Within DFT (PBEsol), CoPdNi2 (I-4m2) (on the lattice of PtPdNi2) is found to have a mean distance to the closest neighbouring atom of 2.599 Å and a mean distance between the cobalt site and the 12 closest atoms of 2.621 Å.
SrLu2MnF10 (I4/mmm) was studied in PBE+U, where its maximum site-projected spin moment equals 4.690 μB.
W2Mo2Se3Te5 (Pm) (+3.38% shear strain between [100] and [010]) was studied in PBE+D3(BJ), where its calculated energy band gap equals 0.00 eV.
Within DFT (PBEsol), inverse perovskite Sc3AlC is found to have a Voigt–Reuss–Hill shear modulus of 87.75 GPa, a Young's modulus E in the Hill approximation of 206.5 GPa, an elastic constant C11 of 234.2 GPa, an elastic constant C12 of 42.47 GPa, an elastic constant C44 of 82.72 GPa and a Poisson's ratio (Voigt–Reuss–Hill average) of 0.176.